First-principles data

We ran HSE on extra O atom at an interstitial site in an Ru(0001)/a-HfO2/Ru(0001) sandwich (2.2 Å from the electrode's outer plane at interface 1, 10.5×10¹³ per cm²) (remark: one site in one model; includes a wider rearrangement of the stack; run without spin; not checked against measurements) and found that its defect formation energy at the electrode Fermi level, referenced to O2 molecules is -3.49 eV. When the band of the bend of OH bonded to two Hf (the higher in wavenumber of 2 such; 4 modes per cell) on aminated monoclinic HfO2(001), with 3.8 bridging NH2 and 3.8 bridging OH per nm² (1.1 nm² cell) is calculated with rev-vdW-DF2 (remark: such values missed their lab check in r2SCAN+rVV10), the intensity-weighted harmonic frequency ΣI_iω_i/ΣI_i is 1200 cm^-1. When the gas-phase ion-pair dissociation e⁻ + ZrOBr → ZrO⁺ + Br⁻ + e⁻ is calculated with CCSD(T)//ωB97X-D3(BJ) (remark: not checked against measurements; some of this molecule's thresholds have a large triples correction), the 0 K thermochemical limit for the reaction is 7.70 eV. When the reaction IrCl(CO)3(g) + SiH4(g) → Ir(SiH3)(CO)3(g) + HCl(g) is calculated with PW6B95-D3(BJ)//ωB97X-D3(BJ) (remark: not checked against measurements), the ΔH of reaction at 298 K is 32.7 kJ mol⁻¹. We ran rev-vdW-DF2 on splitting of C2H5* into co-products CH3* and CH2* on the (111) face of copper (remark: this method missed its lab check) and found that its intrinsic activation energy of the surface step, from the adsorbed reactant is 1.55 eV. We ran rev-vdW-DF2 on a single silicon atom substituted into the rhodium lattice 2.2 Å beneath the (111) face (remark: this method missed its lab check on pure metals) and found that its Si_Rh defect formation energy with chemical potentials from solid Si and solid Rh is -1.50 eV and its impurity segregation energy, E(this site) − E(same site type 4.3 Å deep) is -0.37 eV. When Ge_2Si≡Ge• near SiO2 on relaxed Si0.25Ge0.75(001) (0.5 Å into the Si0.25Ge0.75 from interface 2, total charge 0, reaction: Ge• + H2O → Ge-OH + H) is calculated with HSE (remark: one path at one site in one model; the released atom ends up bonded, not free; not checked against measurements), the activation energy of the forward reaction is 1.51 eV, the back-reaction barrier, E_b,rev is 0.81 eV and the total-energy change from initial to final state is 0.70 eV. We ran HSE06 ΔSCF on r2SCAN+rVV10 geometries on an O atom (bonded to H and C) of gaseous formic acid (HCOOH) (isolated molecule) and found that its O 1s ionization potential (IP, relative to vacuum, aligned to one experimental line) is 540.75 eV and its O 1s binding energy shift relative to O bonded to 2 H in gas-phase H2O is 0.85 eV.